First-principles data

Ag2NiMnO4 (space group P2/m), neutral Ni vacancy, Ni-rich by r2SCAN+U -> E_f 4.27 eV
GdAlO3 perovskite, neutral Al-site vacancy (V_Al), Al-rich chemical potentials by r²SCAN -> E_f 13.01 eV
Sr3PaO6 (space group R-3, No. 148), neutral O-site vacancy (V_O), O-rich chemical potentials by r²SCAN -> E_f 0.62 eV
YTaGe (space group P4/nmm, No. 129), neutral Ta-site vacancy (V_Ta), Ta-rich chemical potentials by r²SCAN -> E_f 2.61 eV